ZrV₃O₆ [R3̄], using the ZrNb₃O₆ cell parameters by r2SCAN meta-GGA -> largest on-site spin moment 1.874 μ_B
Li₂EuGeS₄ [I4̄2m], (100) biaxial strain, ε = +0.75% by M05-2X -> largest on-site spin moment 6.871 μ_B